CaF2 (space group No. 225), V(Ca)–F(i) pair, charge -1, atom: Ca with 8 F at 2.22 to 2.74 Å, 3.7 Å from the defect | r2SCAN ΔSCF (remark: such values missed their lab check, which had only other elements) | Ca 2p XPS chemical shift relative to the defect-free host -0.44 eV | initial-state Ca 2p binding-energy shift with respect to the pristine crystal -0.40 eV | final-state term of the Ca 2p CLS (referenced to the defect-free bulk) -0.04 eV